When hexagonal NbB2(10-11) on a tetragonal InGaAs2(100) [zincblende (110)] substrate is calculated with r2SCAN+rVV10 (remark: this method failed a lab check: work of separation), the work of separation is 1.18 J/m².
We ran DD-r2SCANH with spin-orbit coupling on AgAlCdTe3 [#122] and found that its calculated band gap is 1.82 eV.
When Fm-3m Pd(110) on R-3m SrNiF6(11-20) is calculated with r2SCAN+rVV10, the shortest distance across is 2.07 Å and the interface dipole is -2.63 eV.
We ran r2SCAN+rVV10 with HSE06 band edges on F-43m GaN(110) on Pca21 Bi2MoO6(100) and found that its valence offset (film less substrate) is 1.32 eV and its conduction offset (film less substrate) is 1.28 eV.
We ran r2SCAN+rVV10 with HSE06 band edges on a cubic Pb(111) contact to trigonal Ac2O3(0001) (remark: this method failed a lab check: a barrier's change between two metals on one substrate) and found that its electron barrier is 2.11 eV and its hole barrier is 2.77 eV.
When GaSb/In0.9375Al0.0625As, strained to InAs (001) is calculated with HSE06 + spin-orbit coupling, the electron barrier from the first layer into the second is -0.827 eV, the hole barrier from the first layer into the second is 0.611 eV, the calculated first layer's gap is 0.610 eV and the calculated second layer's gap is 0.394 eV.
When a-SiO2/(B,Mo)O_x/a-HfO2 (B:Mo = 50:50 in the interlayer) is calculated with r2SCAN (remark: a learned potential made the glass), the threshold shift is -0.224 V, the added thickness is 3.35 Å and the energy per cation from its crystalline oxide is -0.076 eV.
We ran r2SCAN+rVV10 with HSE06 band edges on P63/mmc Zr(10-10) on I41/amd YVO4(110) (remark: this method failed a lab check: a barrier's change between two metals on one substrate) and found that its electron barrier is 0.322 eV and its hole barrier is 4.13 eV.
We ran HSE06 + spin-orbit coupling on In0.3125Ga0.6875As/AlP, strained to GaAs (001) and found that its electron barrier from the first layer into the second is -0.0169 eV, its hole barrier from the first layer into the second is 1.02 eV, its calculated first layer's gap is 0.878 eV and its calculated second layer's gap is 1.89 eV.
When hexagonal NdGa2(10-11) on a trigonal Cs2PtC2(10-10) substrate is calculated with r2SCAN+rVV10, the shortest distance across is 3.58 Å and the interface dipole is 2.27 eV.
We ran r2SCAN+rVV10 on orthorhombic SiSe2(010) on a cubic GaAs(110) substrate and found that its work of separation is 0.162 J/m², its shortest distance across is 3.54 Å and its interface dipole is -0.0825 eV.
When cubic Cu(100) on an orthorhombic FeSi2(010) substrate is calculated with r2SCAN+rVV10, the shortest distance across is 2.19 Å and the interface dipole is -0.166 eV.
When Fd-3m Ca2Ta2O7(110) on Fm-3m BaF2(110) is calculated with r2SCAN+rVV10 with HSE06 band edges, the valence offset (film less substrate) is 3.29 eV and the conduction offset (film less substrate) is -1.83 eV.
When a tetragonal XeIF7(001)/monoclinic AlGa3N4(010) [wurtzite (11-20)] junction is calculated with r2SCAN+rVV10 with HSE06 band edges, the valence offset (film less substrate) is -3.29 eV and the conduction offset (film less substrate) is -2.33 eV.
When the Al3Hf/a-HfSiO4 interface is calculated with r2SCAN (remark: a learned potential made the glass; this method failed a lab check: effective work function on HfO₂), the effective work function is 3.90 eV.
We ran r2SCAN+rVV10 on Fm-3m Al(111) on Fm-3m SrF2(111) (remark: this method failed a lab check: work of separation) and found that its work of separation is 0.397 J/m².
We ran r2SCAN+rVV10 on Fm-3m Pb(100) on Fm-3m CaO(100) (remark: this method failed a lab check: work of separation) and found that its work of separation is 0.624 J/m².
We ran r2SCAN+rVV10 with HSE06 band edges on a cubic Al(100) contact to orthorhombic CoAsS(010) (remark: this method failed a lab check: a barrier's change between two metals on one substrate) and found that its electron barrier is 0.831 eV and its hole barrier is 0.953 eV.
When a Ti/BeTe(110) Schottky contact is calculated with r2SCAN with HSE06 band edges (remark: this method failed a lab check: a barrier's change between two contacts on one III–V crystal; this method failed a lab check: a barrier's change between two nitrides or other such compounds on Si or Ge), the electron barrier is 1.36 eV and the hole barrier is 1.05 eV.
We ran r2SCAN+rVV10 on Fe(110) on CaF2(110) (fluorite structure) (remark: this method failed a lab check: a work of adhesion's change between two substrates) and found that its work of separation is 0.630 J/m², its work of adhesion (at most twice the metal's surface energy) is 0.633 J/m² and its contact angle is 141 degrees.
When orthorhombic ZrGe(001) on a hexagonal MnTe(10-10) substrate is calculated with r2SCAN+rVV10, the shortest distance across is 2.60 Å and the interface dipole is -0.849 eV.
When an orthorhombic SrHfO3(010)/cubic BaSnO3(100) junction is calculated with r2SCAN+rVV10 with HSE06 band edges, the valence offset (film less substrate) is 0.0612 eV and the conduction offset (film less substrate) is 3.22 eV.
We ran r2SCAN+rVV10 on cubic Ag(100) on a tetragonal Ba2ZrO4(001) substrate and found that its shortest distance across is 2.50 Å and its interface dipole is 2.20 eV.
We ran r2SCAN+rVV10 on cubic Co2FeAl(100) on an orthorhombic AgCuS(010) substrate and found that its shortest distance across is 2.20 Å and its interface dipole is -0.768 eV.